Simulation summary

When Zn6Ta2Sc in P6/mmm is calculated with AM05, the mean density of states in a window of roughly ±0.2 eV centred on EF is 0.592 states/eV per atom. When TiMnRhGe in F-43m (+0.8% biaxial strain in the (001) plane) is calculated with r2SCAN meta-GGA, the theoretical minimum vertical band gap is 0.477 eV. We ran TPSS on TiTaMnIr in F-43m and found that its magnetic moment per atom is 0.00 μ_B/atom. When V7Al in Cmmm is calculated with PET-OMat-S (machine-learned potential), the mean atomic volume is 13.7 Å³/atom. When Al2GaP2Sb in I-4m2 (-3.6% uniaxial strain along [001]) is calculated with DFT (PBEsol), the E_strain is 6.807 meV/atom and the σ_uniaxial (tensile > 0) is -2.467 GPa. When CuIr in P4/nmm is calculated with DFT (PBEsol), the electrical resistivity at 300 K is 14.2 μΩ cm. We ran MACE-MPA-0 (machine-learned potential) on BaGe2 in P-3m1 and found that its lowest zone-centre optic mode frequency (negative when imaginary) is 102.9 cm-1. We ran DFT (PBEsol) on PbZnBeSiAs4 in I-4 (on the lattice of BeZnGeSiAs4) and found that its mean density of states in a window of roughly ±0.2 eV centred on EF is 0.038 states/eV per atom. We ran r2SCAN+SOC on Cu2AgAu3 in P4/mmm and found that its mean atomic volume is 15.4 Å³/atom. When Sr2AgP in R-3m is calculated with DFT (PBEsol), the average electron effective mass is 0.24 m_e. We ran DFT (PBEsol) on NaMoCl6 in R-3 and found that its mean density of states in a window of roughly ±0.2 eV centred on EF is 0.674 states/eV per atom, its degree of spin polarisation around EF is 99.42 % and its maximum spin magnetic moment on a single atom is 0.730 μB. We ran DFT (PBEsol) on Hf2CSe MAX phase and found that its heat of formation is -1.25 eV atom⁻¹. When 1T-TaS2 (+1.2% biaxial strain in the (0001) plane) is calculated with rVV10, the lowest zone-centre optic mode frequency (negative when imaginary) is 196.7 cm-1. We ran SOGGA on AsTeF in P63mc and found that its mean atomic volume is 21.1 Å³/atom. We ran r2SCAN+D3(BJ) on HfS3 in P21/m (+3% uniaxial strain along [100]) and found that its lowest zone-centre optic mode frequency (negative when imaginary) is 65.35 cm-1. When SnGa2Sr3Si in Imm2 is calculated with HSE06 hybrid DFT (remark: without LO-TO splitting), the highest Γ-point phonon frequency is 274 cm-1. When SnHf2Mg in P4/mmm is calculated with optB86b-vdW, the heat of formation is -0.18 eV atom⁻¹. When TiBaN2 in I-42d is calculated with optB86b-vdW, the mean atomic volume is 16.9 Å³/atom. When rhombohedral BiFeO3 in R3c (-0.5% uniaxial strain along [0001]) is calculated with mBJ, the magnetic moment per atom is 0.00 μ_B/atom. When BiFeO3 (perovskite) is measured, the saturation moment per atom is 0.01 μB (in a saturating field, 5 K, weak ferromagnetism of canted antiferromagnet, epitaxial film, SQUID magnetometry). When WO2 in Fm-3m (+1% biaxial strain in the (001) plane, other dimensions held) is calculated with r2SCAN meta-GGA, the mean density of states in a window of roughly ±0.2 eV centred on EF is 1.574 states/eV per atom, the average electron speed at the Fermi level is 1.842 10⁵ m/s, the orientationally averaged unscreened plasma frequency is 4.388 eV, the Drude plasma frequency for light polarized in the basal plane is 4.331 eV, the intraband plasma energy for polarisation parallel to the c axis is 4.501 eV and the bulk resistivity × MFP, directional mean is 5.504 10⁻¹⁶ Ω m². We ran SCAN on BaCdS2 in R-3m (remark: doubtful: it includes the strain energy of another functional's geometry) and found that its heat of formation is -1.39 eV atom⁻¹. When CoMo4P in I422 (on the lattice of Ta4CoP) is calculated with PBEsol+DMFT, the largest lasting magnetic moment of any d shell in the paramagnetic regime is 0.278 μB, the instantaneous d-shell moment (maximum over sites) is 1.806 μB and the QP mass enhancement is 1.250. When AlScN2 in P4/mmm (-2.4% biaxial strain in the (001) plane) is calculated with r2SCAN meta-GGA, the theoretical minimum vertical band gap is 1.028 eV. We ran HLE17 on PdZrBa2O6 in Fm-3m (remark: doubtful) and found that its reciprocal of the direction-averaged inverse hole effective mass is 3.486 m_e.